{"formula": "BaLi₂GeSTeSe₂", "sg": "Cm", "case": "on the lattice of Li2BaSiSTeSe2", "xc": "MS2", "computed lowest direct band-gap energy E_dir [eV]": 1.522}
{"formula": "ordered AgIn₀.₅Ga₀.₅S₂", "sg": "I4̄2m", "xc": "DFT-r2SCAN", "E_onset (α = 10 μm⁻¹) [eV]": 2.773, "reflectivity R(λ = 589 nm) [%]": 21.40, "589 nm refractive index": 2.693, "extinction coefficient κ (λ = 589 nm)": 0.259, "193 nm refractive index": 2.524, "extinction coefficient κ (λ = 193 nm)": 1.515}
{"formula": "Ga₄B₂As₅Sb", "sg": "P3m1", "xc": "BEEF-vdW", "elastic stiffness coefficient c44 [GPa]": 35.18, "Poisson's ratio νH in the Hill approximation": 0.238, "Vickers hardness HV from an empirical formula [GPa]": 6.217, "longitudinal acoustic velocity (polycrystalline average) [km/s]": 4.853, "vt (polycrystal) [km/s]": 2.845, "ΘD (elastic) [K]": 336.8}
{"formula": "InTi₂N MAX phase", "case": "-0.8% biaxial strain in the (10-10) plane", "xc": "PET-MAD-S 1.6 (machine-learned potential)", "strain energy [meV atom⁻¹]": 1.676, "mean in-plane stress σ∥ (positive = tensile) [GPa]": -2.274}
{"formula": "Sn₄AgCuZrHf", "sg": "Pmm2", "xc": "MACE-MPA-0 (machine-learned potential)", "volume [Å^3/atom]": 21}
{"formula": "ordered NbMo₀.₅W₀.₅Se₄", "sg": "Pm", "case": "+1% biaxial strain in the (001) plane", "xc": "rSCAN", "DOS near EF (about ±0.4 eV) [states/eV per atom]": 0.380}
{"formula": "NiMnCoFe₃", "sg": "P4mm", "xc": "DFT-PBEsol", "theoretical density [g/cc]": 8.654, "mean nearest-neighbour distance [Å]": 2.405, "lattice constant a [Å]": 2.782, "lattice constant c [Å]": 8.432, "average distance from the Mn site to its 14 nearest neighbors [Å]": 2.569}
{"formula": "SnGe₅", "sg": "P2₁/m", "case": "+1.5% biaxial strain in the (001) plane", "xc": "DFT (LDA)", "DOS near EF (about ±0.4 eV) [states/eV per atom]": 0.081}
{"formula": "In₂Ni₅", "sg": "Cccm", "xc": "r2SCAN-L", "DOS near EF (about ±0.4 eV) [states/eV per atom]": 0.995}
{"formula": "ordered In₀.₅Ga₀.₅Te₀.₅S₀.₅", "sg": "Pm", "case": "Pm order with 100% unlike pairs", "xc": "HSE06+D3", "computed band gap [eV]": 1.2}
{"formula": "Ga₂In₂Au₇", "sg": "C2/m", "case": "at 10 GPa", "xc": "DFT-r2SCAN", "remark": "doubtful: the cell's symmetry or starting geometry may have kept it from a lower structure", "volume [Å^3/atom]": 18}
{"formula": "PbSrCu₂Lu₂S₆", "sg": "Amm2", "xc": "DFT-HSE06", "computed lowest direct band-gap energy E_dir [eV]": 2.694, "harmonic mean of the directional hole effective masses [m_0]": 1.544}